Calculated properties

Calculations on a gallium–lanthanum defect pair (Ga_{Al}–La_{Al}) in sapphire (Al2O3) (charge +1, spin 1/2, about C1 symmetry, nucleus: Al with 6 O at 1.79 to 2.04 Å, 2.0 Å from the atom with the most spin) with DD-PBE0 on HSE06 geometries yield an e²qQ/h of ²⁷Al of 5.52 MHz and an integrated spin magnetization in the atom's Voronoi volume of -0.008 electrons.

With r2SCAN on HSE06 geometries, we obtain for Mg on Al's site next to Zn on Al's site in wurtzite AlN [P63mc] (charge 0, spin 1, about Cs symmetry, nucleus: Al with 4 N at 1.88 to 1.89 Å, 1.88 Å from the atom with the most spin, mean of 2 alike) an e²qQ/h of ²⁷Al of 2.58 MHz and an integrated spin magnetization in the atom's Voronoi volume of -0.002 electrons.